- niobium-doped 2H-WS2 (P63/mmc) at a doping level of 5.7×10²⁰ atoms/cm³ (3.12% W-site substitution), layered bulk, periodic dopants (q = 0), undoped r2SCAN+rVV10 cell, w/o SOC: r2SCAN on r2SCAN+rVV10 geometries (remark: the same calculation in HSE06 missed its lab check) calculated bandgap shift upon doping, measured between the host-like band edges -0.034 eV
- 3C-SiC:As (F-43m, 0.926% of C sites, [As] = 4.5×10²⁰ cm⁻³), neutral dopants in a periodic supercell, undoped r2SCAN lattice parameters, without SOC: TASK on r2SCAN geometries (remark: the same calculation in HSE06 missed its lab check) calculated bandgap shift upon doping, measured between the host-like band edges -0.060 eV